First-principles data

Calculations on the etch reaction NiF2(s) + NH3(g) → NiF2(NH3)(g) of NiF$_{2}$ bulk phase (space group P42/mnm) with rev-vdW-DF2//r2SCAN+rVV10 (remark: only r2SCAN+rVV10 has a lab check's verdict) yield an overall reaction energy per atom removed of 1.41 eV.
Calculations on the reaction Zr* + 4 F* + 2 CO(g) → Zr vacancy + ZrF4(CO)2(g) at a top Zr atom (originally bonded to 6 F; already out on the surface, 6.4 Å from its lattice site) on fluorinated monoclinic ZrO2(-111), with 18.0 F per nm² (in a rebuilt form of the surface, 1.33 nm² cell) with ωB97M-V//r2SCAN+rVV10 (remark: not checked against measurements; the surface has many rebuilt forms, and lower ones may exist; the surface is metastable, as it has a lower form) yield an overall reaction energy per atom removed of 1.99 eV.
With RPBE//r2SCAN+rVV10, we obtain for the reaction Ga* + 3 F* + Si(CH3)3(OCH3)(g) → GaF2(OCH3)(g) + SiF(CH3)3(g) at the added Ga atom (originally bonded to 6 F) on GaF$_{3}$(01-12) with a single extra GaF$_{3}$ formula unit (2.01 nm² surface cell) (remark: r2SCAN+rVV10 missed its lab check on which materials etch) an overall reaction energy per atom removed of 0.58 eV.
Calculations on the etch reaction SrF2(s) + 2 HNMe2(g) → Sr(NMe2)2(g) + 2 HF(g) of SrF$_{2}$ bulk phase (space group Fm-3m) with ωB97M-V//r2SCAN+rVV10 (remark: only r2SCAN+rVV10 has a lab check's verdict) yield an overall reaction energy per atom removed of 8.07 eV.
With RPBE//r2SCAN+rVV10, we obtain for the etch reaction Co(s) + Hhfac(g) → Co(hfac)(g) + 0.5 H2(g) of Co bulk (space group P63/mmc) (remark: only r2SCAN+rVV10 has a lab check's verdict) an overall reaction energy per atom removed of 2.39 eV.
Calculations on the reaction Sn* + 4 F* + 2 Ga(NMe2)3(g) → Sn vacancy + SnF2(NMe2)2(g) + 2 GaF(NMe2)2(g) at a top Sn atom (originally bonded to 5 O and 1 F) on fluorinated (110) surface of rutile SnO$_{2}$ bearing 9.3 F atoms per nm² (1.29 nm² surface cell) with ωB97M-V//r2SCAN+rVV10 (remark: r2SCAN+rVV10 missed its lab check on which materials etch; sensitive to the slab's thickness) yield an overall reaction energy per atom removed of 5.32 eV.
Calculations on the reaction Zr* + 4 F* + 2 H2(g) → Zr vacancy + ZrH2F2(g) + 2 HF(g) at a top Zr atom (originally bonded to 6 F) on (-111)-oriented β-ZrF$_{4}$ surface (1.80 nm² surface cell) with HSE06-D3(BJ)//r2SCAN+rVV10 (remark: r2SCAN+rVV10 missed its lab check on which materials etch) yield an overall reaction energy per atom removed of 6.67 eV.
With HSE06-D3(BJ)//r2SCAN+rVV10, we obtain for the reaction Pb* + 2 F* + 2 HCl(g) → Pb vacancy + PbCl2(g) + 2 HF(g) at a top Pb atom (originally bonded to 7 F) on (111)-oriented β-PbF$_{2}$ surface (1.35 nm² surface cell) (remark: r2SCAN+rVV10 missed its lab check on which materials etch; may include a rearrangement of the surface; the vacancy's form may be peculiar to r2SCAN+rVV10) an overall reaction energy per atom removed of 2.19 eV.
Calculations on the etch reaction ZnF2(s) + N2H4(g) → ZnF2(N2H4)(g) of ZnF$_{2}$ bulk phase (space group P42/mnm) with ωB97M-V//r2SCAN+rVV10 (remark: only r2SCAN+rVV10 has a lab check's verdict) yield an overall reaction energy per atom removed of 1.69 eV.
With rev-vdW-DF2//r2SCAN+rVV10, we obtain for the reaction Hf* + 4 F* + 3 Hacac(g) → Hf vacancy + HfF(acac)3(g) + 3 HF(g) at a top Hf atom (originally bonded to 6 F) on HfOF$_{2}$ (amorphous) (1.39 nm² surface cell) (remark: r2SCAN+rVV10 missed its lab check on which materials etch; one site of one small amorphous model) an overall reaction energy per atom removed of 2.26 eV.
Calculations on the reaction Zr* + 4 F* + 3 HCOOH(g) → Zr vacancy + ZrF(HCOO)3(g) + 3 HF(g) at a top Zr atom (originally bonded to 6 F) on (-111)-oriented β-ZrF$_{4}$ surface (1.80 nm² surface cell) with RPBE//r2SCAN+rVV10 (remark: r2SCAN+rVV10 missed its lab check on which materials etch) yield an overall reaction energy per atom removed of 1.82 eV.
With RPBE//r2SCAN+rVV10, we obtain for the etch reaction SnF4(s) + 4 H2(g) → SnH4(g) + 4 HF(g) of SnF$_{4}$ bulk phase (space group I4/mmm) (remark: only r2SCAN+rVV10 has a lab check's verdict) an overall reaction energy per atom removed of 1.49 eV.
With RPBE//r2SCAN+rVV10, we obtain for the reaction Pd* + 2 Cl* + NMe3(g) → Pd vacancy + PdCl2(NMe3)(g) at a top Pd atom (originally bonded to 4 Cl) on α-PdCl$_{2}$, (110) surface (1.55 nm² surface cell) (remark: not checked against measurements) an overall reaction energy per atom removed of 1.20 eV.
With HSE06-D3(BJ)//r2SCAN+rVV10, we obtain for the reaction Mg* + 2 F* + 2 Hdmae(g) → Mg vacancy + Mg(dmae)2(g) + 2 HF(g) (dmae = 2-dimethylaminoethoxide) at a top Mg atom (originally bonded to 5 F) on MgF2(110) (1.58 nm² cell) (remark: r2SCAN+rVV10 missed its lab check on which materials etch) an overall reaction energy per atom removed of 5.77 eV.
Calculations on the reaction In* + 3 F* + N2H4(g) → In vacancy + InF3(N2H4)(g) at a top In atom (originally bonded to 3 O and 3 F) on fluorinated bixbyite In$_{2}$O$_{3}$(111), F areal density 3.4 × 10¹⁴ cm⁻² (1.78 nm² surface cell) with r2SCAN+rVV10 (remark: not checked against measurements) yield an overall reaction energy per atom removed of 5.02 eV.
Calculations on the reaction Al* + 3 F* + Sn(acac)2(g) → Al vacancy + AlF2(acac)(g) + SnF(acac)(g) at a top Al atom (originally bonded to 6 F) on α-AlF3(01-12) at its sixfold site (1.92 nm² cell) with rev-vdW-DF2//r2SCAN+rVV10 (remark: r2SCAN+rVV10 missed its lab check on which materials etch) yield an overall reaction energy per atom removed of 3.51 eV.